CoPtNi₆ (space group No. 25) was studied in GGA-PBEsol, where its net magnetic moment equals 0.75 μB/atom.
Within SCAN, RuCoNi (space group No. 107) (remark: doubtful) is found to have a net magnetic moment of 0.92 μB/atom.
RuPdPtNi (space group No. 47) (lattice parameters set to RuCoPtNi values) was studied in revPBE, where its net magnetic moment equals 0.00 μB/atom.
Within GGA-PBEsol, TmZrSb (space group No. 139) is found to have a net magnetic moment of 0.42 μB/atom.